Computed values

formula, case, functional, remark, net s spin on the atom (in its PAW sphere) [electrons], net p spin on the atom (in its PAW sphere) [electrons], net d spin on the atom (in its PAW sphere) [electrons]
a-InZnO (In:Zn = 2:1), "In atom (neighbours O at 2.11, 2.14 and 2.19 Å; H at 1.91 Å; nearest metal Zn at 3.06 Å; 1.91 Å from the defect) with the most spin in its sphere at an O vacancy with one H 3.6 Å away (charge 0; as H on metal; the missing O was bonded to 3 In; the metals nearest to the vacant site are In at 2.0 Å, In at 2.0 Å, In at 2.7 Å, In at 3.4 Å and In at 3.5 Å)", r2SCAN, a learned potential made the glass; it may ionize in a larger cell; this form is never the stable one in HSE06, 0.080, 0.087, 0.002
amorphous InGaZnO₄ (a-InGaZnO₄), "Zn atom (neighbours O at 1.90, 1.99 and 2.12 Å; H at 1.76 Å; nearest metal Ga at 2.86 Å; 1.76 Å from the defect) at an O vacancy holding one H (charge 0; as H on metal; the missing O was bonded to 1 Ga and 2 Zn; nearest metals Ga at 1.9 Å, Zn at 1.9 Å, Zn at 2.2 Å, Zn at 3.4 Å and Ga at 3.8 Å)", r2SCAN, a learned potential made the glass; it may ionize in a larger cell; this form is never the stable one in HSE06, 0.008, 0.009, 0.006